crystal & space group & functional & remark & optical absorption edge at 1 μm⁻¹ (direct transitions only) [eV] & calculated offset of the absorption onset above the band gap [eV] & optical absorption edge at 10 μm⁻¹ (direct transitions only) [eV] & direct absorption coefficient at 589 nm [per μm] & ideal PCE at 0.5 μm absorber thickness (direct transitions only) [%] \\
\hline
C₁₄H₆Dy₂K₂O₁₈ & P-1, No. 2 & r2SCAN+rVV10 shifted to the HSE06 gap & 4f levels left out & 4.53 & 0.01 & 5.03 & 0.00 & 0.0 \\
Ca₂As₂O₇ & P-1, No. 2 & r2SCAN shifted to the HSE06 gap & - & 5.71 & 0.17 & 6.52 & 0.00 & 0.0 \\
K₃PmY₂Se₆ & C2/m, No. 12 & r2SCAN+rVV10 shifted to the HSE06 gap & 4f levels left out & 3.47 & 0.75 & 3.58 & 0.00 & 1.2 \\
ScSbO3 & R3m & r2SCAN shifted to the HSE06 gap & - & 4.75 & 0.07 & 4.87 & 0.00 & 0.0 \\
CoGaBrCl₄ & P-1, No. 2 & r2SCAN+U+rVV10 shifted to the HSE06 gap & - & 3.95 & 0.05 & 4.88 & 0.00 & 0.0 \\
Ra₂InO₃F & P4/nmm, No. 129 & r2SCAN shifted to the HSE06 gap & - & 3.91 & 0.72 & 4.52 & 0.00 & 0.1 \\
Nd(SO₄)(OH) & P2₁/c, No. 14 & r2SCAN shifted to the HSE06 gap & 4f levels left out & 7.66 & 0.28 & 7.85 & 0.00 & 0.0 \\
CdMnV₂O₇ & C2, No. 5 & r2SCAN+U shifted to the HSE06 gap & - & 2.98 & 0.06 & 3.09 & 0.00 & 4.6 \\
K₅Y₂Si₄O₁₃F & P2₁/m, No. 11 & r2SCAN shifted to the HSE06 gap & - & 7.34 & 1.16 & 7.85 & 0.00 & 0.0 \\
BiCoVO₅ & P-1, No. 2 & r2SCAN+U shifted to the HSE06 gap & - & 3.60 & 0.14 & 3.86 & 0.00 & 0.9 \\
Ba4MgGe2N6 & Fddd & r2SCAN shifted to the HSE06 gap & - & 3.03 & 0.20 & 3.50 & 0.00 & 4.2 \\
Na₃PO₃Se & R3c, No. 161 & r2SCAN shifted to the HSE06 gap & - & 5.26 & 0.33 & 6.07 & 0.00 & 0.0 \\